First-principles data

compound & space group & case & functional & remark & result & measured \\
\hline
C$_5$H$_{13}$N$_3$O$_3$ & P$\bar{1}$ & biaxially strained by +2% in the (001) plane & rVV10 & - & strain energy E$_s$ 0.746 meV/atom; mean in-plane normal stress in the tension-positive convention 0.799 GPa & - \\
Ni1 O4 V1 & C2/m & uniaxial strain ε = -1.5% along [010] & PBEsol & doubtful & V/N 11 Å^3/atom & - \\
Br1 Cs2 F6 Fe1 & I4/mmm & AFM, alternating (001) planes & N12-SX & - & net magnetization 0.0 μ_B/atom & - \\
bismuth-IV & Cmce & -3% strain along the [010] axis, no transverse cell relaxation & HSE06 & - & theoretical E$_{gap}$ 0.0 eV & Bi (phase not stated): band gap = 0.8 eV (monolayer, planar honeycomb bonded to SiC(0001), topologically nontrivial gap) \\
YAuOS & Cmme & -1% biaxial strain in the (001) plane & OFR2 & - & harmonic mean of the directional hole effective masses 0.282 m₀; strain energy E$_s$ 2.027 meV/atom; mean in-plane normal stress in the tension-positive convention -1.865 GPa & - \\
CuAu-ordered GaP$_{0.5}$As$_{0.5}$ & - & - & PBEsol+D3(BJ) & without LO-TO splitting & top zone-centre optical mode 366 cm^-1 & - \\
B1 cesium hydride & - & - & r²SCAN+rVV10 & - & K$_0$ 11 GPa & bulk modulus = 8 GPa (NaCl structure) \\
Al4 Pt2 V1 & R$\bar{3}$m & uniaxial strain ε = +3% along [1$\bar{1}$00] & r²SCAN & not the ground state & V/N 16 Å^3/atom & - \\
AuCl3 & P21/c & - & HSE06+D3(BJ) & - & electron effective mass m* 1.83 m₀ & - \\
As1 Br1 Te1 & P3m1 & - & r²SCAN+rVV10 & - & V/N 29 Å^3/atom & - \\
Ba1 Gd2 Se3 & P$\bar{3}$m1 & - & HSE06 & not the ground state; doubtful: it includes the strain energy of another functional's geometry & formation energy from the elements -2.0 eV/atom & - \\
Ir2RhAl4 & R-3m & - & PBEsol & - & V/N 15 Å^3/atom & - \\
MgHg8 & I4/mmm & - & HSE06 & - & V/N 24 Å^3/atom & - \\
PtNi2Si4 & R-3m & - & HSE06 & - & formation energy from the elements -0.5 eV/atom & - \\
Co2Ga2Ge & P-3m1 & - & r²SCAN+rVV10 & - & density of states within about 0.2 eV of the Fermi energy 0.634 states/eV per atom & - \\
B1 Ce1 Ir3 & Pm$\bar{3}$m & biaxially strained by -0.8% in the (001) plane & r²SCAN & - & net magnetization 0.0 μ_B/atom & - \\